Computed values

LaTi<sub>2</sub>InC [P4/mmm, no. 123], with the lattice vectors of LaTi<sub>2</sub>AlC / DFT (PBEsol) (remark: without LO-TO splitting) / highest Γ-point phonon frequency 547 cm^-1
Mg2HgO3 [P4/nmm] / LAK / density of states within about 0.4 eV of the Fermi energy 0.063 states/eV per atom
Zr2NbMo5 [C2/m] / MACE-MPA-0 (machine-learned potential) / formation enthalpy 0.0 eV per atom
Cd<sub>2</sub>SSe [R3m, no. 160], +3% (0001) biaxial strain / MS1 / energy difference ΔE with respect to the unstrained lattice 12.44 meV per atom / mean in-plane stress σ<sub>∥</sub> (positive = tensile) 2.560 GPa
Mg4Pt2InAl [P-6m2] / DFT-LDA / mean atomic volume 18 Å3/atom
Zn<sub>3</sub>SSe<sub>2</sub> [Cmc2<sub>1</sub>, no. 36] / DFT (PBEsol) / mean atomic volume 21 Å3/atom
Zr<sub>4</sub>PdPt [P4/mmm, no. 123] / DFT (r2SCAN) / density of states within about 0.2 eV of the Fermi energy 0.561 states/eV per atom
CaGeSeO<sub>6</sub> [P312, no. 149] / evGW0@PBEsol / theoretical minimum vertical band gap 5.991 eV
Sr<sub>3</sub>Sc<sub>2</sub>O<sub>5</sub>S [P4/mmm, no. 123], +2.25% (001) biaxial strain / PET-MAD-S 1.6 (machine-learned potential) / mean atomic volume 17 Å3/atom
Ge2TiNbO6 [R3] / vdW-DF2 / density of states within about 0.2 eV of the Fermi energy 0.601 states/eV per atom
BaCaS<sub>2</sub> [R-3m, no. 166], +1.6% (0001) biaxial strain / DFT (r2SCAN) / frequency of the lowest Γ-point optical mode (negative values denote imaginary frequencies) 104.9 cm^-1
FeIr<sub>3</sub>Al<sub>2</sub> [P-3m1, no. 164] / DFT (r2SCAN) / density of states within about 0.4 eV of the Fermi energy 0.408 states/eV per atom / spin polarization around the Fermi energy -43.96 % / highest phonon frequency at q = 0 for the cell used in the calculation 403.9 cm^-1 / largest on-site spin moment 3.389 μB